First-principles data

R3m InGaZnO₄ with 25% of the Ga atoms replaced by Sn (3.1×10²¹ cm⁻³), Ga and Zn ordered into separate layers, periodic impurities in the neutral charge state, lattice vectors from r2SCAN before doping, SOC off; LAK on r²SCAN geometries (remark: not checked against measurements); Fermi velocity relative to that of the undoped band, corrected for supercell zone folding: 0.96; unfolded-band spectral weight at k_F: 84 %; Sn character of the band at the Fermi surface: 16 %; site-projected band weight at the Fermi surface (replaced atom, before doping): 4.5 %